## Au3P3Ru (#4)
r²SCAN+rVV10 results
net magnetization: 0.00 μB/atom

## InN2Y (#62)
r2SCAN meta-GGA results
net magnetization: 0.00 μB/atom

## Ba2Te5Ti2 (#11)
r2SCAN meta-GGA results
remark: the magnetic order is undecided
net magnetization: 0.22 μB/atom

## ordered NiSb0.5P0.5 (#19)
r²SCAN+rVV10 results
net magnetization: 0.00 μB/atom

## C2CrNb (#166)
GGA-PBEsol results
net magnetization: 0.00 μB/atom

## BiGeSe4 (P63/mmc)
r²SCAN+rVV10 results
net magnetization: 0.00 μB/atom

## InNb2O6 (#12)
r2SCAN meta-GGA results
net magnetization: 0.00 μB/atom

## MoCo3Ni3 (P4mm)
r2SCAN meta-GGA results
remark: the magnetic order is undecided
net magnetization: 0.79 μB/atom

## Cu2GaGe (#11)
r2SCAN meta-GGA results
net magnetization: 0.00 μB/atom

## NiO6Sb3 (#1)
r²SCAN+U+rVV10 results
net magnetization: 0.00 μB/atom

## CaO5UZn (#12)
r2SCAN meta-GGA results
net magnetization: 0.00 μB/atom

## O5TaV (#85)
r2SCAN meta-GGA results
net magnetization: 0.00 μB/atom

## BiNi3S2Tl (#166)
r2SCAN meta-GGA results
net magnetization: 0.00 μB/atom

## BiMo2O7 (#11)
r²SCAN+rVV10 results
net magnetization: 0.01 μB/atom

## FeSi3 (#47)
r2SCAN meta-GGA results
net magnetization: 0.00 μB/atom

## CoFe4GaPt2 (#123)
r2SCAN meta-GGA results
net magnetization: 1.75 μB/atom

## CoLi2O3 (#70)
r²SCAN+U results
net magnetization: 0.00 μB/atom

## CoGe2Ni2 (#11)
r2SCAN meta-GGA results
remark: the magnetic order is undecided
net magnetization: 0.36 μB/atom

## O6Ti2W (#14)
r²SCAN+U results
net magnetization: 0.00 μB/atom

## CoO4ScV (#74)
r²SCAN+U results
net magnetization: 0.14 μB/atom

## ordered Li3Se0.5S1.5 (#148)
r2SCAN meta-GGA results
net magnetization: 0.00 μB/atom

## ClIrLa (#166)
r²SCAN+rVV10 results
net magnetization: 0.00 μB/atom

## Al3B (#63)
r2SCAN meta-GGA results
net magnetization: 0.00 μB/atom

## La2VTe5 (Pm)
r²SCAN+rVV10 results
net magnetization: 0.00 μB/atom